Calculated properties

ωB97X-D3(BJ) predicts that gaseous Ru(SiH2Cl)Cl(CO)3 has a dipole moment of 2.46 D.

ωB97X-D3(BJ) predicts that gaseous Hf(CH2SiH2CH2SiH2(cyclo[CHCHCHCHCH]))(CH3)2Cp has a dipole moment of 1.75 D.